Formula; Space group; Functional; Remark; Energy of formation [eV per atom]
MoGeSi; I4mm; rSCAN; doubtful: it includes the strain energy of another functional's geometry; -0.26
FeCoPtNi; Pm; r2SCAN meta-GGA; doubtful: it includes the strain energy of another functional's geometry; -0.10